First-principles data

compound & space group & system & method & remark & result \\
\hline
Cu2 O2 Sr1 & I41/amd & -1% biaxial strain in the (110) plane & PBE+D4 & - & E_strain 1.285 meV per atom; average in-plane stress (σxx + σyy)/2 (tensile > 0) -1.388 GPa \\
Co1 Pd1 Pt1 Zn1 & Pmm2 & +1% biaxial strain in the (100) plane & SevenNet-l3i5 (machine-learned potential) & - & E_strain 1.936 meV per atom; average in-plane stress (σxx + σyy)/2 (tensile > 0) 2.153 GPa \\
ordered GaTe0.5S0.5 & Ima2 & +1.5% biaxial strain in the (001) plane & PET-OMat-S (machine-learned potential) & - & E_strain 1.093 meV per atom; average in-plane stress (σxx + σyy)/2 (tensile > 0) 0.481 GPa \\
Ge3 Si2 Sn1 & P3m1 & +1% biaxial strain in the (0001) plane, other dimensions held & r2SCAN & - & E_strain 2.386 meV per atom; average in-plane stress (σxx + σyy)/2 (tensile > 0) 1.718 GPa \\
LaPt2Si2 & P4/nmm & +2.4% shear strain between [001] and [110] & PET-MAD-S 1.6 (machine-learned potential) & - & E_strain 2.052 meV per atom; shear stress τ 1.480 GPa \\
Co1 Fe1 Nb1 Si1 & F-43m & +3% uniaxial strain along [110] & CHGNet 0.3.0 (machine-learned potential) & - & E_strain 0.836 meV per atom; axial stress under uniaxial loading (tensile positive) 1.877 GPa \\
tungsten diphosphide & Cmc21 & +1.12% shear strain between [100] and [010] & MACE-MPA-0 (machine-learned potential) & - & E_strain 0.632 meV per atom; shear stress τ 1.235 GPa \\
Pb1 Si5 & P3m1 & -1.2% uniaxial strain along [0001] & MACE-MPA-0 (machine-learned potential) & - & E_strain 1.052 meV per atom; axial stress under uniaxial loading (tensile positive) -1.195 GPa \\
ScInN2 & C2/m & +1.6% biaxial strain in the (001) plane, other dimensions held & PET-OMAD-S (machine-learned potential) & - & E_strain 8.256 meV per atom; average in-plane stress (σxx + σyy)/2 (tensile > 0) 6.764 GPa \\
Hf1 N3 V1 Zr1 & Imm2 & +2% biaxial strain in the (001) plane, other dimensions held & SevenNet-l3i5 (machine-learned potential) & - & E_strain 14.99 meV per atom; average in-plane stress (σxx + σyy)/2 (tensile > 0) 10.30 GPa \\
elpasolite Na2LiAlH6 & - & +2% uniaxial strain along [110] & PBEsol & - & E_strain 0.730 meV per atom; axial stress under uniaxial loading (tensile positive) 1.367 GPa \\
MoWO6 & Amm2 & +1.6% biaxial strain in the (001) plane & LDA & doubtful: it includes the strain energy of another functional's geometry & E_strain 10.05 meV per atom \\
GeSi3O8 & C2 & -0.8% biaxial strain in the (001) plane & PBEsol & - & E_strain 0.612 meV per atom; average in-plane stress (σxx + σyy)/2 (tensile > 0) -0.407 GPa \\
ordered AlP0.875As0.125 & R3m & +1.5% biaxial strain in the (0001) plane, other dimensions held & PET-OMAD-S (machine-learned potential) & - & E_strain 5.662 meV per atom; average in-plane stress (σxx + σyy)/2 (tensile > 0) 2.818 GPa \\
ordered Ge0.5Si0.5O2 & I-4 & +2.4% biaxial strain in the (110) plane, other dimensions held & PBEsol & - & E_strain 3.288 meV per atom; average in-plane stress (σxx + σyy)/2 (tensile > 0) 1.765 GPa \\
gallium(II) sulfide & R-3m & -1% uniaxial strain along [1-100] & r2SCAN & doubtful: it includes the strain energy of another functional's geometry & E_strain 0.761 meV per atom \\
HfSi2O6 & C2 & +0.8% biaxial strain in the (001) plane & PET-OMAD-S (machine-learned potential) & - & E_strain 0.378 meV per atom; average in-plane stress (σxx + σyy)/2 (tensile > 0) 0.483 GPa \\
Ag3 V1 & Pm-3m & +0.5% uniaxial strain along [111] & MACE-MPA-0 (machine-learned potential) & - & E_strain 0.131 meV per atom; axial stress under uniaxial loading (tensile positive) 0.473 GPa \\
Co4GeSi3 & R3 & -0.5% biaxial strain in the (0001) plane & PBEsol & - & E_strain 0.728 meV per atom; average in-plane stress (σxx + σyy)/2 (tensile > 0) -2.115 GPa \\
rhombohedral LAO & - & +2% uniaxial strain along [0001] & PBEsol & - & E_strain 4.603 meV per atom; axial stress under uniaxial loading (tensile positive) 7.031 GPa \\
Co1 Ni1 Si4 & P4/mmm & -3% biaxial strain in the (001) plane & CHGNet 0.3.0 (machine-learned potential) & - & E_strain 8.888 meV per atom; average in-plane stress (σxx + σyy)/2 (tensile > 0) -3.495 GPa \\
wurtzite aluminum antimonide & - & -2.25% uniaxial strain along [0001], other dimensions held & r2SCAN & - & E_strain 5.805 meV per atom; axial stress under uniaxial loading (tensile positive) -2.812 GPa \\
In4GaAlN6 & Cm & +2% uniaxial strain along [001], other dimensions held & PET-OMAD-S (machine-learned potential) & - & E_strain 4.035 meV per atom; axial stress under uniaxial loading (tensile positive) 4.569 GPa \\
PtPdSe4 & P21/c & -1% uniaxial strain along [001] & rev-vdW-DF2 & - & E_strain 1.176 meV per atom; axial stress under uniaxial loading (tensile positive) -1.675 GPa \\
S4 Sn3 Te4 Ti1 & R3m & -0.8% biaxial strain in the (0001) plane & PET-OMat-S (machine-learned potential) & - & E_strain 0.448 meV per atom; average in-plane stress (σxx + σyy)/2 (tensile > 0) -0.320 GPa \\
Co1 Ni3 Si4 & R3 & -3% biaxial strain in the (0001) plane & PET-OMAD-S (machine-learned potential) & - & E_strain 19.79 meV per atom; average in-plane stress (σxx + σyy)/2 (tensile > 0) -9.977 GPa \\
scandium monotelluride & P63/mmc & +3% uniaxial strain along [0001] & r2SCAN & - & E_strain 3.828 meV per atom; axial stress under uniaxial loading (tensile positive) 1.690 GPa \\
wurtzite ZnS & P63mc & -1.2% biaxial strain in the (11-20) plane & PET-OMat-S (machine-learned potential) & - & E_strain 2.529 meV per atom; average in-plane stress (σxx + σyy)/2 (tensile > 0) -1.621 GPa \\
Ge1 Hf1 O8 Si2 & I-4m2 & +1.6% biaxial strain in the (001) plane, other dimensions held & MACE-MPA-0+D3(BJ) (machine-learned potential) & - & E_strain 7.872 meV per atom; average in-plane stress (σxx + σyy)/2 (tensile > 0) 7.356 GPa \\
Al1 Ga5 Sb6 & P3m1 & +1.5% biaxial strain in the (11-20) plane, other dimensions held & PET-OMAD-S+D3(BJ) (machine-learned potential) & - & E_strain 4.849 meV per atom; average in-plane stress (σxx + σyy)/2 (tensile > 0) 1.808 GPa \\
ordered Ta0.5Nb0.5N & Imm2 & +1% uniaxial strain along [001] & MACE-MPA-0 (machine-learned potential) & - & E_strain 1.758 meV per atom; axial stress under uniaxial loading (tensile positive) 5.134 GPa \\
ordered Sn0.125Si0.875C & P3m1 & -1% uniaxial strain along [0001] & GFN1-xTB (tight binding) & - & E_strain 1.495 meV per atom; axial stress under uniaxial loading (tensile positive) -4.175 GPa \\